DFT results

Task: estimate the r2SCAN result for TlSe3Cl in R3m (remark: without LO-TO splitting).
Answer: highest optical phonon frequency at Γ 310 cm-1